First-principles data

r²SCAN gives Y2Ag2MgGa2 [P-1, No. 2] (P-1 ordering) an E_f of -0.4 eV/atom.
r²SCAN predicts that Y2CuAgSe4 [Pm, No. 6] has an effective mass of electrons of 0.76 m_0.
HSE predicts that Gd3AlO [P-4m2] (at 6 GPa) has a volume of 21 Å^3/atom.
OFR2 gives MgCeNi2P2 [P-3m1, No. 164] an E_f of -0.9 eV/atom.
HSE12 gives ZrTaGa4 [P6/mmm, No. 191] (at the lattice parameters of ZrScGa4) a D(E) averaged from about 0.2 eV below to about 0.2 eV above E_F of 0.427 states/eV per atom.
r2SCAN+rVV10 gives PbHg2Zn2Se5 [R3m, No. 160] (remark: doubtful: the gap is so narrow that the bands may be inverted) a directionally averaged hole effective mass (harmonic mean) of 0.139 m_0.
GGA-PBEsol predicts that Al3BNP3 [Cm] (+2% biaxial strain in the (010) plane) has a strain energy per atom of 8.789 meV/atom and an average in-plane normal stress (+ tensile, − compressive) of 4.569 GPa.
GAM gives Y6SiGe5 [C2] an E_f of -0.6 eV/atom.
LMBJ gives BaHfSb2O8 [C2/m, No. 12] (-0.75% isotropic strain within the (001) plane) (remark: doubtful) a directionally averaged hole effective mass (harmonic mean) of 5.657 m_0.
LAK predicts that Cd3PbS3Se [P4/mmm, No. 123] has a R(589 nm) of 30.59 %, a n(589 nm) of 3.452, an extinction coefficient κ (λ = 589 nm) of 0.271, a n(193 nm) of 1.364 and an extinction coefficient κ (λ = 193 nm) of 1.557.
PET-OMat-S (machine-learned potential) predicts that CrNbZn4 [F-43m] has a K_0 of 101 GPa.
GGA-PBEsol gives Cu3TaS3Te [R3m, No. 160] a K_0 of 44 GPa.
r²SCAN predicts that AgInOS [P21/c] (on the lattice of AgGaOS) has a directionally averaged hole effective mass (harmonic mean) of 1.696 m_0 and a 50th-percentile optical transition energy of 5.381 eV.
PBEsol+DMFT predicts that Bi2RuScO6 [P4/mmm, No. 123] (at the lattice parameters of Bi2RuFeO6) has a max. long-lived d moment (PM state) of 0.628 μ_B, a maximum equal-time d-shell moment of 1.450 μ_B and a QP mass enhancement of 1.752.
AM05 gives Hf6CuGa2 [P-62m] an E_f of -0.3 eV/atom.
PET-OMat-S (machine-learned potential) predicts that barium titanium selenide [P63/mmc, No. 194] has a volume of 26 Å^3/atom.